First-principles data

Task: estimate the PBEsol+U+V (U and V by linear response) result for SrFe2O9P2 [Pnma] (element: Fe).
Answer: largest moment of an atom by PBEsol+U+V 3.96 μB

Task: estimate the PBEsol+U+V (U and V by linear response) result for V9Sc7O24 [P1] (element: V).
Answer: largest moment of an atom by PBEsol+U+V 1.58 μB